Simulation summary

TmPtAl (Pnma) was studied in r²SCAN, where its electrical resistivity at 300 K equals 27.0 μΩ-cm. Within r2SCAN+U, Sr₃CoIrO₆ (C2/c) (remark: without LO-TO splitting) is found to have an ω_max(Γ) of 649 1/cm.